{"formula": "Ti₄NiPt₃Si₄", "sg": "P-43m, #215", "xc": "DFT (PBE)", "volume [Å³/atom]": 16.4}
{"formula": "Mg₂HfGeO₆", "sg": "Cm, #8", "xc": "DFT (PBEsol)", "density [g/cm³]": 6.005, "mean distance to the nearest neighbour [Å]": 1.929, "lattice constant a [Å]": 11.77, "lattice constant b [Å]": 3.058, "lattice constant c [Å]": 6.419, "β of the conventional cell [°]": 108.6}
{"formula": "rhombohedral Bi", "sg": "R-3m, #166", "case": "(11-20) surface, t_film = 9.2 Å", "xc": "DFT (PBE)", "mean distance to the nearest neighbour [Å]": 3.066, "distance between the film's outermost nuclei [Å]": 6.697, "shortest distance between two atoms [Å]": 3.066}
{"formula": "InAlAsSb", "sg": "R3m", "case": "(11-20) surface, 4.3 Å film", "xc": "PET-OMat-S (machine-learned potential)", "surface energy [J/m2]": 0.41}